Simulation summary

Ag2S (Pn-3m) by GW (G0W0@PBE) -> theoretical energy band gap 2.69 eV [measured: Ag2S (monoclinic, P21/c): band gap = 1.0 eV]